- tetragonal Al₄Ga₃Ba₂Ge (space group P-4m2, no. 115), (001) biaxial strain, ε = +4.5%: r²SCAN+SOC density of states N(E) averaged over approximately E_F ± 0.2 eV 0.295 states/eV per atom, mean in-plane normal stress in the tension-positive convention 4.005 GPa
- monoclinic TiV₂HfN₂ (space group Pm, no. 6): SCAN (remark: doubtful: the cell's symmetry or starting geometry may have kept it from a lower structure) density of states N(E) averaged over approximately E_F ± 0.2 eV 0.668 states/eV per atom
- tetragonal FeGe₂ (space group I4/mcm, no. 140), +1.5% [001] uniaxial strain: WC density of states N(E) averaged over approximately E_F ± 0.2 eV 0.499 states/eV per atom, spin polarisation near the Fermi level -14.18 %, largest local magnetic moment (spin contribution) 1.304 μB [experiment: unstrained FeGe2 (I4/mcm): ordered moment 1 μB (for Fe, 4.2 K, approximate)]
- orthorhombic NiRuMoW (space group Pmm2, no. 25), -1.6% [010] uniaxial strain: rSCAN density of states N(E) averaged over approximately E_F ± 0.2 eV 0.924 states/eV per atom, Fermi-surface average of v_F 3.462 10⁵ m/s
- hexagonal Fe₅Si (space group P-62m, no. 189), (0001) biaxial strain, ε = -0.5%: GGA-PBEsol density of states N(E) averaged over approximately E_F ± 0.2 eV 1.137 states/eV per atom, spin polarisation near the Fermi level 17.50 %, largest local magnetic moment (spin contribution) 0.948 μB, E_MAE (easy axis > 0) -0.011 meV atom⁻¹, MAE per unit volume (positive for easy-axis anisotropy) -0.174 MJ/m³, orbital magnetic moment μ_L of the most magnetic species 0.022 μB
- trigonal PdCo₂La₆ (space group P-31m, no. 162): r²SCAN density of states N(E) averaged over approximately E_F ± 0.2 eV 0.947 states/eV per atom, Hill shear modulus 6.29 GPa, Hill-averaged Young's modulus 17.16 GPa, C11 41.07 GPa, C12 20.45 GPa, C13 10.98 GPa
- orthorhombic PdTbC₂ (space group Amm2, no. 38), lattice fixed to that of TbNiC₂: r²SCAN density of states N(E) averaged over approximately E_F ± 0.2 eV 0.665 states/eV per atom, Fermi-surface average of v_F 1.757 10⁵ m/s, spin polarisation near the Fermi level -65.20 %, largest local magnetic moment (spin contribution) 5.885 μB
- tetragonal Al₂Pt₄MnCr (space group P4/mmm, no. 123): WC (remark: not the ground state) density of states N(E) averaged over approximately E_F ± 0.2 eV 0.627 states/eV per atom, spin polarisation near the Fermi level 53.99 %, largest local magnetic moment (spin contribution) 3.493 μB, E_MAE (easy axis > 0) -0.099 meV atom⁻¹, MAE per unit volume (positive for easy-axis anisotropy) -1.110 MJ/m³, orbital magnetic moment μ_L of the most magnetic species 0.079 μB
- NbCo3Si2 (space group P4/mmm): WC density of states N(E) averaged over approximately E_F ± 0.2 eV 0.644 states/eV per atom, spin polarisation near the Fermi level 1.45 %, largest local magnetic moment (spin contribution) 0.332 μB
- W5Cr4 (space group I4/mmm): r²SCAN density of states N(E) averaged over approximately E_F ± 0.2 eV 0.490 states/eV per atom
- Co2Ga3 (space group P-3m1), -1% uniaxial strain along [0001]: MS0 density of states N(E) averaged over approximately E_F ± 0.2 eV 0.818 states/eV per atom
- rhombohedral MnAgS₂ (space group R3m, no. 160): GGA-PBEsol density of states N(E) averaged over approximately E_F ± 0.2 eV 0.423 states/eV per atom, Fermi-surface average of v_F 2.790 10⁵ m/s, spin polarisation near the Fermi level -48.89 %, largest local magnetic moment (spin contribution) 2.084 μB, E_MAE (easy axis > 0) -0.064 meV atom⁻¹, MAE per unit volume (positive for easy-axis anisotropy) -0.640 MJ/m³
- trigonal Ge₂Ga₂S₅ (space group P-3m1, no. 164), (0001) biaxial strain, ε = -1.2%: HSE density of states N(E) averaged over approximately E_F ± 0.2 eV 0.075 states/eV per atom
- monoclinic Ag₂As₂SeS₅ (space group Cm, no. 8), pressurized to 3 GPa: OFR2 density of states N(E) averaged over approximately E_F ± 0.2 eV 0.418 states/eV per atom
- tetragonal Ta₃B₂ (space group P4/mbm, no. 127), +1.5% [100] uniaxial strain: DFT-LDA density of states N(E) averaged over approximately E_F ± 0.2 eV 0.279 states/eV per atom
- η-AuSn4 (space group Ccce), +3.6% uniaxial strain along [100]: DFT-LDA density of states N(E) averaged over approximately E_F ± 0.2 eV 0.470 states/eV per atom
- Pd4Au2Ag3 (space group C2/m): GGA-PBEsol (remark: doubtful) density of states N(E) averaged over approximately E_F ± 0.2 eV 0.467 states/eV per atom
- Ni (space group Fm-3m): r²SCAN density of states N(E) averaged over approximately E_F ± 0.2 eV 1.307 states/eV per atom, Fermi-surface average of v_F 3.365 10⁵ m/s, spin polarisation near the Fermi level -78.15 %, largest local magnetic moment (spin contribution) 0.737 μB [experiment: ordered moment 0.6 μB (fcc, for Ni, 0 K, neutron diffraction)]
- tetragonal VScSb (space group I4/mmm, no. 139): MS0 density of states N(E) averaged over approximately E_F ± 0.2 eV 0.784 states/eV per atom
- orthorhombic Al₂Ti (space group Pmmn, no. 59), (001) in-plane biaxial strain of +1.5%, no out-of-plane cell relaxation: rSCAN density of states N(E) averaged over approximately E_F ± 0.2 eV 0.623 states/eV per atom
- trigonal InTe₂ (space group P-3m1, no. 164), (10-10) biaxial strain, ε = +1%: EV93 density of states N(E) averaged over approximately E_F ± 0.2 eV 0.620 states/eV per atom, Fermi-surface average of v_F 6.705 10⁵ m/s
- rhombohedral Cu₄AgPt₂Ru (space group R-3m, no. 166), (11-20) biaxial strain, ε = +0.5%: r²SCAN density of states N(E) averaged over approximately E_F ± 0.2 eV 0.496 states/eV per atom, spin polarisation near the Fermi level -56.48 %, largest local magnetic moment (spin contribution) 1.736 μB
- cubic OsAc₂NaSe₆ (space group Fm-3m, no. 225): DFT-LDA density of states N(E) averaged over approximately E_F ± 0.2 eV 0.919 states/eV per atom
- tetragonal YGe₂ (space group I4₁/amd, no. 141), (001) biaxial strain, ε = -1%: DFT-LDA density of states N(E) averaged over approximately E_F ± 0.2 eV 0.330 states/eV per atom, strain energy per atom 2.211 meV atom⁻¹, mean in-plane normal stress in the tension-positive convention -1.783 GPa